DFT results

HSE06 gives In2CsTe4 in P-1, no. 2 a computed Eg of 1.61 eV.
HSE06 predicts that Os4CaNa2P4 in I4/mmm, no. 139 has a computed Eg of 0.00 eV.
HSE06 predicts that Y6BaK4S12 in C2/m, no. 12 has a computed Eg of 3.24 eV.
r2SCAN gives cotunnite-type CaH2 in Pnma, no. 62 a computed Eg of 3.51 eV.